- structurally rearranged OH-functionalized amorphous Al$_2$O$_3$ that has adsorbed 0.9 HCl molecules per square nanometer, 1.11 nm^2 surface supercell: r2SCAN+rVV10 (remark: a rebuilt layer, which a real surface needn't reach; from a provisional projection; one patch of a glass that a learned potential made) mean ICOHP per Cl-Al bond, added Cl with 1 Al neighbors -7.38 eV, ⟨ICOBI⟩(Cl–Al), added Cl, CN_Al = 1 0.86